We ran DFT-r2SCAN on Ni6CoCu2In6 (No. 148) and found that its magnetic moment is 0.17 μB per atom.
When CdHgZnSe3(010) (No. 8) (4.2 Å slab) is calculated with DFT-r2SCAN, the electron affinity is 3.80 eV.
When TaNb2Ge2(100) (No. 127) (10.2 Å slab) is calculated with rev-vdW-DF2, the density of states within about 0.2 eV of the Fermi level is 0.587 states/eV per atom.
We ran r2SCAN+D3(BJ) on neutral V_S (site 3 of 8) in SnZrNb2S8 (No. 156) (48 atoms per supercell, pure elements as reference) and found that its formation energy is 3.99 eV.
When the (11-20) surface of CrTiHfN3 (P3m1) (7.7 Å film) is calculated with DFT-HSE06 (remark: not the ground state), the largest spin moment on one atom is 2.891 μB.
When a neutral Ir vacancy in IrCo2Ni3Si6 (Pmm2) (48-atom cell) is calculated with DFT-PBEsol, the density of states within about 0.4 eV of the Fermi level is 0.379 states/eV per atom, the spin polarisation near the Fermi level is -13.32 %, the net spin moment of the cell is 2.751 μB and the largest spin moment on one atom is 0.376 μB.
When Sc2IrCoGa4(010) (No. 38) (4.1 Å slab) is calculated with DFT-HSE06, the work function is 4.25 eV.
When the (010) surface of LaPdZn2Si (Imm2) (8.6 Å film) is calculated with DFT-HSE06 (remark: doubtful: it includes the strain energy of another functional's geometry), the surface energy is 1.12 J/m².
We ran r2SCAN+rVV10 on LaMnSbO6(11-20) (No. 149) (10.2 Å slab) and found that its largest spin moment on one atom is 2.808 μB.
When Ti8Mn2Co5Rh (No. 139) is calculated with DFT-PBEsol (remark: doubtful), the magnetic moment is 0.09 μB per atom.
When BaAg2HfSe4(100) (No. 23) (10.0 Å slab) is calculated with sX-LDA, the calculated band gap is 1.32 eV.
When an atomically thin sheet of TiMo4S8Se2 is calculated with DFT (LDA), the calculated widest gap near the Fermi level is 1.107 eV and the calculated gap between filled and empty levels is 0.140 eV.
When In2MnZr2S6(010) (No. 12) (5.4 Å slab) is calculated with AM05 (remark: not the ground state; doubtful: it includes the strain energy of another functional's geometry), the surface energy is 1.04 J/m².
We ran DFT-r2SCAN on Ta5Ti (No. 187) and found that its formation energy is 0.19 eV per atom.
We ran DFT-HSE06 on Cd_Al (next to 3 As and 1 P) in Al2BPAs2 (No. 156) (1 in every 8 substituted) (remark: doubtful: it includes the strain energy of another functional's geometry) and found that its substitution energy is 1.99 eV.
When the (010) surface of Sc6NiZn5 (Cmmm) (20.8 Å film) is calculated with DFT-HSE06, the calculated band gap is 0.00 eV.
We ran MACE-MPA-0 (machine-learned potential) on Sc2TaNbGe2 (P-4m2) and found that its formation energy is -0.62 eV per atom.
We ran HSE06+D3(BJ) on Se_F (site 5 of 6) in AuAs2F12 (No. 2) (1 in every 24 substituted) and found that its density of states within about 0.4 eV of the Fermi level is 0.118 states/eV per atom.
We ran DFT-PBEsol on neutral V_O in MgB2GeO6 (No. 148) (supercell size: 40 atoms) and found that its calculated widest gap near the Fermi level is 3.618 eV and its calculated gap between filled and empty levels is 3.618 eV.
When the (001) surface of MgCo4Ge6 (I-42m) (12.9 Å film) is calculated with vdW-DF3-opt2, the work function is 5.10 eV.
When a neutral Cl vacancy (4-fold site) in Cs2AgCl7 (C2/m) (30-atom cell) is calculated with DFT-r2SCAN, the net spin moment of the cell is 1 μB and the largest spin moment on one atom is 0.154 μB.
When NaBH3(010) (No. 2) (12.7 Å slab) is calculated with DFT (LDA), the calculated band gap is 4.33 eV.
When In2Ga4BP7 (No. 8) is calculated with DFT-HSE06, the calculated widest gap near the Fermi level is 1.468 eV and the calculated gap between filled and empty levels is 1.468 eV.
When InSc2AlO6 (No. 8) is calculated with DFT-r2SCAN (remark: doubtful: the cell and its end members may not have kept one structure), the energy of mixing from InSc3O6 and InAl3O6 in the Cm structure is 40.13 meV/atom.